DFT results

BeSiSb2 (I-42d) / DFT (LDA) / hole conductivity effective mass (directional harmonic mean) 0.158 m_0
Ti6HfTa2In3 (Cmmm) / DFT (r2SCAN) / mean density of states in a window of roughly ±0.4 eV centred on EF 1.054 states/eV per atom
cubic TaRhAgCu (F-43m) / OFR2 / formation energy per atom 0.10 eV per atom
monoclinic Zr2AsPTeSe (Cm) / hybrid DFT (HSE06) / calculated band gap 0.00 eV